With DFT (r2SCAN), we obtain for triclinic Ag₂CdSiSeS₃ (P1) a density of 4.78 g cm⁻³, a signed distance to the hull of all other phases (positive above) of 14 meV per atom and a cohesive energy (E_coh) of 3.40 eV atom⁻¹.